Calculations on a surface Al atom (bonded to 4 O, and to C of the adsorbate; 1.5 Å below the adsorbate-free surface's top heavy atom) beside reacted InMe3 (split into C2H6In (on O) and CH3 (on Al)) on amorphous Al2O3 with 7.2 OH groups/nm² (at a coverage of 0.90/nm²) with r2SCAN+rVV10 (remark: one small patch, and a learned potential made the glass; the surface is metastable, as it has a lower form; other products may be lower) yield a min. Al-O bond distance of 1.88 angstrom, a longest Al-O bond distance of 1.98 angstrom and an Al–C bond length to the adsorbate of 1.97 angstrom.